Task: estimate the rev-vdW-DF2 result for the band of the antisymmetric Ge-H stretch of GeH3 bonded to Si (2 modes per cell) at the reacting site after the step GeH4(g) → GeH3* + H* (at the two atoms of one dimer (bare Si and bare Si)) on bare silicon (001) surface with a 2×1 reconstruction (2.4 nm² cell) (remark: the product may have lower forms).
Answer: mean bond distance of the stretching bonds 1.542 angstrom